Task: estimate the PET-MAD-S 1.6 (machine-learned potential) result for YScInN3 (Imm2).
Answer: Hill-averaged shear modulus GH 107.2 GPa, Hill-averaged Young's modulus 268.8 GPa, isotropic Poisson ratio (VRH) 0.254, isotropic aggregate VP 7.216 km s⁻¹, vt (polycrystal) 4.145 km s⁻¹ and Debye temperature ΘD from the average sound velocity 584.5 K

Q: What does r²SCAN give for the (100) surface of RuGeS (Pmn21) (7.4 Å film)?
A: The electron affinity is 4.49 eV.

Q: What does MACE-MPA-0 (machine-learned potential) give for Ta3Al2SiC5 (P1)?
A: The bulk modulus is 169 GPa.

Q: What does GGA-PBEsol give for a neutral Mg-site vacancy (V_Mg) (6-fold site) in TiMg2SiO6 (Cm) (vs. pure elements, 30 atoms/cell) (remark: doubtful: it includes the strain energy of another functional's geometry)?
A: The E_form is 8.10 eV.